DFT results

Ru(C2H5)Cp(CO)2 adsorbed on Ru(10-15) precovered with 8.9 CO per nm², 1.69 nm² cell by optB88-vdW//rev-vdW-DF2 (remark: the same calculation in rev-vdW-DF2 missed its lab check on clean surfaces) → energy of adsorption (negative = exothermic) -2.08 eV
HCOOH on Rh(111) with 1.9 preadsorbed MeCp ligands per nm², 1.57 nm² cell by optB88-vdW//rev-vdW-DF2 (remark: the same calculation in rev-vdW-DF2 missed its lab check on clean surfaces) → energy of adsorption (negative = exothermic) -0.69 eV
C6H6 adsorbed on Ir(100) by r²SCAN+rVV10//rev-vdW-DF2 (remark: the same calculation in rev-vdW-DF2 missed its lab check) → energy of adsorption (negative = exothermic) -3.58 eV, E_form using CH4 gas and H2 gas as references 3.69 eV
SiH4 adsorbed on I-precovered Mo(321) with 6.3 I atoms per nm², 1.11 nm² cell by rev-vdW-DF2 (remark: this method missed its lab check on clean surfaces; an adsorbed state may be short-lived; it may split as it lands) → energy of adsorption (negative = exothermic) -1.03 eV
SiHCl3* on C6H6-precovered Si-terminated t-MoSi2(112) (1.8 C6H6 per nm²), 1.65 nm² cell by RPBE//rev-vdW-DF2 (remark: the same calculation in rev-vdW-DF2 missed its lab check on clean surfaces) → energy of adsorption (negative = exothermic) 0.24 eV